Computed values

With DFT-PBE, we obtain for TiVGa (Cmcm) a lowest plasma frequency of any direction of 2.41 eV, a highest plasma frequency of any direction of 2.74 eV, a root-mean-square Fermi velocity of 2.04 10⁵ m/s, a resistivity times mean free path of 16.6 10⁻¹⁶ Ω m², a resistivity times mean free path, along the best axis of 15.2 10⁻¹⁶ Ω m² and a resistivity times mean free path, along the worst axis of 18.2 10⁻¹⁶ Ω m².